Computed values

crystal & symmetry & method & permittivity at 633 nm (ε1) & permittivity at 633 nm (ε2) \\
\hline
SrPd$_6$In$_6$ & Immm, no. 71 & r2SCAN & -6.9 & 17 \\
Ba2Ag2In & P4/mbm & r2SCAN & -6.1 & 11 \\
Y$_3$Mg$_2$RhIr$_2$Zn & Amm2, no. 38 & r2SCAN & -2.6 & 20 \\
BaIr3Zn2 & P6/mmm & r2SCAN & -9.4 & 24 \\
EuPdH3 & Pm-3m & r2SCAN & -1.3 & 3.8 \\
La6NiSn2 & Fm-3m & r2SCAN & -3.2 & 16 \\
TiV2Al & F-43m & r2SCAN & 2.5 & 21 \\
SrMgAgAu & R3m & r2SCAN & -11 & 8.8 \\
LaSnBi & Cmcm, no. 63 & r2SCAN+rVV10 & 0.99 & 13 \\
TaMn$_2$Ni$_9$ & P4/mmm, no. 123 & r2SCAN & 3.5 & 33 \\
PtSi & Cmcm, no. 63 & r2SCAN & 1.1 & 17 \\
YIrAl11 & C2/m & r2SCAN & -20 & 29 \\